DFT results

optB88-vdW//r2SCAN+rVV10 predicts that (cyclopentadienyl)tris(dimethylamido)hafnium adsorbed on clean (110) surface of molybdenum (1.12 nm² cell) (remark: not checked against measurements) has a molecular adsorption energy (negative if bound) of -2.88 eV.
rev-vdW-DF2//r2SCAN+rVV10 gives HfCl4 adsorbed on a full inhibitor layer of aniline (bound by aniline → C6H6N* + H*; 1.4 per nm²) on dried amorphous SiO2, with strained, exposed Si and 1.4 free OH per nm² (1.45 nm² cell) (remark: not checked against measurements; one patch of a glass that a learned potential made; the slab has a lower form) a molecular adsorption energy (negative if bound) of -0.90 eV.